Simulation summary

The reaction Ge2H6(g) → GeH3* + GeH3* (dissociative adsorption) at the two atoms of one dimer (bare Si and bare Si) on hydrogen-covered Si(001)-(2×1) surface, apart from the reaction site, with one carbon atom in the nearest equivalent top-layer site that has no bond to the reaction site (2.36 nm² cell) was studied in HSE06-D3(BJ)//r2SCAN+rVV10 with a ωB97M-V cluster correction (remark: not checked against measurements; other bonds change too; the product isn't quite the equation's), where its reaction energy (from the separated reactants to the product) equals -1.54 eV.

Within r2SCAN with semicore states, an In atom (bonded to 6 O at 2.08 to 2.31 Å) in non-crystalline In-Zn oxide of metal composition In:Zn = 5:1 (defect-free, quenched sample 1) (remark: such values missed their lab check, which had only other elements; a learned potential made the glass) is found to have a quadrupole coupling C_Q of ¹¹⁵In of 224 MHz.

the gas-phase reaction Ni(PMe3)3 → Ni(PMe3)2 + PMe3 was studied in a collision-limit estimate on r2SCAN-D4//PBE0-D3(BJ) (remark: not checked against measurements), where its log10 of an upper bound on the high-pressure rate constant in s⁻¹ (200 °C) equals 0.5, its log10 of an upper bound on the high-pressure rate constant in s⁻¹ (300 °C) equals 3.6 and its log10 of an upper bound on the high-pressure rate constant in s⁻¹ (400 °C) equals 5.8.

Within DFT (r2SCAN), Rh incorporated on the Ga sublattice in monoclinic gallia (in its lowest form at each charge) (remark: not checked against measurements) is found to have a relaxation volume (charge +2, Fermi level at the valence band top) of 2.1 Å³ and a relaxation volume (charge +2, Fermi level at the conduction band bottom) of 16.5 Å³.

Zn-substituted wurtzite BeO (16.7% cation-site substitution) (stress-free, one quasi-random Be40Zn8O48 cell) was studied in r2SCAN+rVV10 (remark: not checked against measurements), where its lattice constant a equals 2.780 Å and its lattice constant c equals 4.507 Å.

the reaction Al(iPr-amd)Cl2* → Al(iPr-amd)Cl* + Cl* on Al/Co-terminated CoAl(110) (iPr-amd: N,N'-diisopropylacetamidinate) was studied in optB88-vdW//rev-vdW-DF2 (remark: the same calculation in rev-vdW-DF2 missed its lab check), where its energy of the transition state relative to the gas-phase reactant equals -1.46 eV.

Within HSE06 on r2SCAN geometries, an O atom (bonded to 2 In and 2 Zn; 2.76 Å from the defect) at interstitial H (charge +1; as a hydroxyl; nearest metals Zn at 2.3 Å, Zn at 2.4 Å, Ga at 2.5 Å, In at 2.9 Å and In at 2.9 Å) in amorphous oxide with a metal composition of In:Ga:Zn = 2:1:3 (remark: such values missed their lab check; a learned potential made the glass) is found to have a quadrupole coupling C_Q of ¹⁷O of -3.27 MHz.

Within DFT (r2SCAN), germanium (space group Fd-3m) (in shear on (001) along [110], other stresses relaxed) is found to have a distance between the Ge-Ge neighbours that the load stretches most (at 17.5% shear strain) of 2.581 Å, a distance between the Ge-Ge neighbours that the load stretches most (at 21% shear strain) of 2.609 Å, a distance between the Ge-Ge neighbours that the load stretches most (at 24.5% shear strain) of 2.634 Å, a distance between the Ge-Ge neighbours that the load stretches most (at 26.8% shear strain) of 2.649 Å, a distance between the Ge-Ge neighbours that the load stretches most (at 28% shear strain) of 2.656 Å and a distance between the Ge-Ge neighbours that the load stretches most (at 29.8% shear strain) of 2.669 Å.

Within r2SCAN with semicore states, an O atom (bonded to 1 In and 2 Ga at 1.84 to 2.15 Å) in amorphous In-Ga-Zn oxide (In:Ga:Zn = 10:1:1) (defect-free, quenched sample 4) (remark: such values missed their lab check; a learned potential made the glass) is found to have a quadrupole coupling C_Q of ¹⁷O of 5.23 MHz.

Within DFT (r2SCAN), a Zn atom (bonded to 5 O; to 4 O without the defect; 3.00 Å from the defect) at an O vacancy holding one H (charge -1; as H on metal; the missing O was bonded to 3 In and 1 Zn; nearest metals Ga at 1.6 Å, In at 1.7 Å, In at 2.4 Å, Zn at 3.0 Å and In at 3.6 Å) in amorphous oxide with a metal composition of In:Ga:Zn = 2:1:1 (remark: not checked against measurements; a learned potential made the glass; metals trap two of the electrons, and in HSE06 such forms are almost never as stable as charge +1; without the cell's charged background, about 0.2 eV higher per unit of positive charge; with the core hole its sign may differ) is found to have an initial-state Zn 1s binding-energy shift (relative to its element's mean in the defect-free film) of -0.43 eV and an initial-state Zn 1s binding-energy shift (relative to the same atom without the defect) of -0.26 eV.

tetragonal (P42/nmc) Hf0.5Zr0.5O2 with Mg on 3.12% of the cation sites and compensating vacancies on 1.56% of the O sites (clamped to the polar phase's (111) plane at -1% biaxial strain, in its own lowest orientation, one quasi-random Zr16Hf15MgO63 cell) was studied in DFT (PBEsol) (remark: the same calculation in r2SCAN+rVV10 missed its lab check; the tetragonal cell is distorted, and is tetragonal only on average), where its energy relative to the polar Pca21 film equals 29.1 meV per formula unit.

Within DFT (PBEsol), polar orthorhombic HfO2 (space group 29) with cation-site Mn at 6.25% and compensating O vacancies on 3.12% of the O sublattice (stress-free, one quasi-random Hf30Mn2O62 cell) (remark: not checked against measurements) is found to have a Hill bulk modulus of 203 GPa and a Hill shear modulus of 98 GPa.